Simulation summary

AgInSe2 [P4/nmm], -1.5% biaxial strain in the (001) plane by PET-OMAD-S (machine-learned potential) → strain-induced change in total energy 3.232 meV/atom, mean in-plane stress (negative in compression) -1.510 GPa
intermetallic PtNi₃Al₄ [No. 146], +1% uniaxial deformation along [0001], cell otherwise fixed by PET-OMAD-S (machine-learned potential) → strain-induced change in total energy 0.974 meV/atom, axial stress under uniaxial loading (tensile positive) 2.467 GPa